Calculated properties

compound	symmetry	theory	remark	result
tetragonal NiMnAs	P4/nmm, tetragonal	r²SCAN	-	maximum local magnetic moment 3.79 Bohr magnetons; μ_0M_s 0.00 T; abs(P(E_F)) 0.00 %; energy of the lowest non-ferromagnetic order relative to the ferromagnetic state -51 meV per magnetic atom
orthorhombic Sc2CaSi2	Cmce, orthorhombic	GGA-PBEsol	the magnetic order is undecided	maximum local magnetic moment 0.05 Bohr magnetons; μ_0M_s 0.01 T; abs(P(E_F)) 4 %
monoclinic V2GaInO6	P2/c, monoclinic	r2SCAN+U	-	maximum local magnetic moment 1.52 Bohr magnetons; μ_0M_s 0.00 T; energy of the lowest non-ferromagnetic order relative to the ferromagnetic state -23 meV per magnetic atom
triclinic ZrCu3O4	P-1, triclinic	r²SCAN	-	maximum local magnetic moment 0.60 Bohr magnetons; μ_0M_s 0.00 T; abs(P(E_F)) 0.00 %; energy of the lowest non-ferromagnetic order relative to the ferromagnetic state -32 meV per magnetic atom
trigonal WZr	P321, trigonal	r²SCAN	the magnetic order is undecided	maximum local magnetic moment 0.48 Bohr magnetons; μ_0M_s 0.00 T; abs(P(E_F)) 0.00 %; energy of the lowest non-ferromagnetic order relative to the ferromagnetic state -2 meV per magnetic atom
monoclinic CdCuO2	C2/m, monoclinic	r2SCANh	-	maximum local magnetic moment 0.68 Bohr magnetons; μ_0M_s 0.00 T; energy of the lowest non-ferromagnetic order relative to the ferromagnetic state -13 meV per magnetic atom
tetragonal Co2MnAs2	P4mm, tetragonal	r2SCAN+rVV10	-	maximum local magnetic moment 3.69 Bohr magnetons; μ_0M_s 0.55 T; abs(P(E_F)) 33 %; energy of the lowest non-ferromagnetic order relative to the ferromagnetic state 35.4 meV per magnetic atom
tetragonal TiGeRuO6	P42nm, tetragonal	r²SCAN	-	maximum local magnetic moment 1.11 Bohr magnetons; μ_0M_s 0.00 T; energy of the lowest non-ferromagnetic order relative to the ferromagnetic state -14 meV per magnetic atom
Sc3AlN4	P3m1	r²SCAN	the magnetic order is undecided	maximum local magnetic moment 0.29 Bohr magnetons; μ_0M_s 0.01 T; abs(P(E_F)) 56 %; energy of the lowest non-ferromagnetic order relative to the ferromagnetic state 1 meV per magnetic atom
tetragonal Ga3Fe5	I4/mmm, tetragonal	r²SCAN	-	maximum local magnetic moment 2.74 Bohr magnetons; μ_0M_s 1.48 T; abs(P(E_F)) 14 %; energy of the lowest non-ferromagnetic order relative to the ferromagnetic state 79 meV per magnetic atom
tetragonal AlMn4Nb2Ti	P4/mmm, tetragonal	r²SCAN	-	maximum local magnetic moment 3.02 Bohr magnetons; μ_0M_s 0.74 T; abs(P(E_F)) 9 %
orthorhombic RhNiLiO4	Imma, orthorhombic	r2SCAN+U	-	maximum local magnetic moment 1.24 Bohr magnetons; μ_0M_s 0.00 T; abs(P(E_F)) 100 %